Formula  Symmetry  Functional  C11 [GPa]  C12 [GPa]  C13 [GPa]  C22 [GPa]  C23 [GPa]  C33 [GPa]
Bi2PdF8  No. 12  r2SCAN+rVV10  149  73.1  57.8  211  78.2  71.3